Simulation summary

## F-terminated Si(100)-(2×1) (one F per dimer atom), etch step (*Si)SiF3 + H2O(g) → *SiH + SiF3(OH)(g) (H2O breaking the last Si-Si back bond; once the site has reacted with 2 F2), computational cell spanning 1.18 nm² in the surface plane
HSE06-D3(BJ)//r2SCAN+rVV10 results
remark: r2SCAN+rVV10 missed its lab check on barriers; a higher saddle may lie on the way; may include the relief of strain in an etched pit; the saddle covers only a later part of the step; the saddle covers only part of the step
energy barrier for the back reaction from the adsorbed product complex: 1.89 eV

## •Si≡Si3 defect near the SiO2/Si(001) interface, 0.7 Å into the Si from interface 2, total charge 0, reaction: Si• + H2 → Si-H + H
LC-ωPBE results
remark: one path at one site in one model; the released atom ends up bonded, not free; an end point may not be fully relaxed; more than one step, with one saddle converged; the path dips below its end; the same calculation in HSE06 missed its lab check
activation energy for the reverse reaction, Ea,r: 0.96 eV